Simulation summary

Mg4SnPbO8 in F-43m / DFT-PBEsol (remark: doubtful: it includes the strain energy of another functional's geometry) / Mg2PbO4–Mg2SnO4 mixing energy (Fd-3m endmembers as reference) 3.508 meV/atom